compound & space group & system & functional & remark & result & experiment \\
\hline
SrCu2B2O6 & I4/mcm & neutral O interstitial, 44-atom cell, from the pure elements & SevenNet-0+D3(BJ) (machine-learned potential) & not the ground state & formation enthalpy 0.4 eV & - \\
CoNi$_5$ (1 0 1) & P4/mmm & 7.1-Å-thick slab & DFT-PBEsol & - & density of states N(E) averaged over approximately E$_F$ ± 0.2 eV 1.527 states/eV per atom; spin polarisation of the electronic states near the Fermi level -79.66 %; largest local magnetic moment (spin contribution) 1.849 Bohr magnetons & - \\
KNaLiNiO$_2$ & I$\bar{4}$m2 & - & DFT-PBEsol & - & average volume per atom 15 A^3/atom & - \\
Mg$_2$GeSiAs$_4$ & I$\bar{4}$ & - & DFT (r2SCAN) & - & average volume per atom 24 A^3/atom & - \\
BaSr$_2$Zn$_4$ & Immm & - & DFT-PBEsol & - & density of states N(E) averaged over approximately E$_F$ ± 0.2 eV 0.818 states/eV per atom; polycrystalline shear modulus in the Voigt-Reuss-Hill approximation 10.41 GPa; modulus of elasticity (Hill average) 27.85 GPa; Voigt-Reuss-Hill Poisson ratio ν$_{VRH}$ 0.338; longitudinal wave velocity of the polycrystalline aggregate 2.989 km s⁻¹; aggregate shear-wave velocity V$_S$ 1.479 km s⁻¹ & - \\
ScPd$_4$As$_2$ (0 0 1) & P4$_2$/mnm & 6.0-Å-thick slab & DFT (LDA) & - & density of states N(E) averaged over approximately E$_F$ ± 0.2 eV 0.656 states/eV per atom & - \\
Ti$_2$Se (1 0 0) & C2/m & 20.6-Å-thick slab & DFT (r2SCAN) & - & γ$_{surf}$ 1.0 J m-2 & - \\
Nb3Ru4Al & P4/mmm & (110) surface, 6.5 Å film & hybrid DFT (HSE06) & - & electron work function 4.6 eV & - \\
MgScNi (10$\bar{1}$0) & P$\bar{6}$2m & 6.1-Å-thick slab & DFT (r2SCAN) & - & electron work function 3.3 eV & - \\
NaBiZr$_2$O$_6$ & R3 & Sb$_{Bi}$ defect, 1/4 substitution & hybrid DFT (HSE06) & - & substitutional energy 0.0 eV & - \\
W$_3$MoS$_5$Te$_3$ & Pm & neutral V$_{S}$ defect (site 2 of 5), 24-atom supercell & hybrid DFT (HSE06) & doubtful & net spin magnetisation per cell 0.500 Bohr magnetons; largest local magnetic moment (spin contribution) 0.285 Bohr magnetons & - \\
AlB2-type MgB$_2$ & - & Na$_{Mg}$ defect, 1/8 substitution & DFT-PBEsol & - & substitutional energy 1.8 eV & - \\
BaMgPt$_2$Al & I$\bar{4}$m2 & - & WC & - & density of states N(E) averaged over approximately E$_F$ ± 0.4 eV 0.439 states/eV per atom & - \\
BaCF & C2/m & (010) surface, 4.3 Å film & hybrid DFT (HSE06) & - & calculated band gap 4.2 eV & - \\
ScIn$_2$CrO$_6$ & R3 & - & DFT (r2SCAN) & - & net magnetization 0.3 μB/atom & - \\
Pd$_4$GaAl$_3$ & R3 & neutral Ga$_{Pd}$ defect (13-fold site), vs. pure elements, 32 atoms/cell & MACE-MPA-0 (machine-learned potential) & - & formation enthalpy 1.7 eV & - \\
ScZnGaAl & Pmmm & neutral C interstitial, 32-atom cell & SG4 & - & density of states N(E) averaged over approximately E$_F$ ± 0.4 eV 0.311 states/eV per atom & - \\
BiSeI & P21/m & sheet, 2 layers & DFT (LDA) & - & ionization energy 6.2 eV & BiSeI (Pnma): ionisation energy 6.3 eV (approximate; BiOI contamination observed on sample surface) \\
MAX-phase Nb$_2$GaC & - & - & DFT (LDA) & - & density of states N(E) averaged over approximately E$_F$ ± 0.4 eV 0.401 states/eV per atom & - \\
Nb$_6$Mo$_5$Pt (0 0 1) & Immm & 20.3-Å-thick slab & DFT (r2SCAN) & - & density of states N(E) averaged over approximately E$_F$ ± 0.2 eV 0.651 states/eV per atom & - \\
Co$_2$Hf$_3$Si$_4$ (1 1 0) & C2/m & 10.7-Å-thick slab & DFT-PBEsol & - & electron work function 3.9 eV & - \\
CaZnGe & P31m & neutral Zn vacancy, 27-atom cell, from the pure elements & DFT (r2SCAN) & - & formation enthalpy 1.2 eV & - \\
KRhTe2 & P-3m1 & Co substituting for Rh, 1 in 9 & hybrid DFT (HSE06) & - & calculated widest gap in the density of states around E$_F$ 0.930 eV; calculated HOMO-LUMO gap 0.930 eV & - \\
PbSe2 & I4/mcm & Lu substituting for Pb, 25% Lu & WC & - & calculated HOMO-LUMO gap 0.000 eV & - \\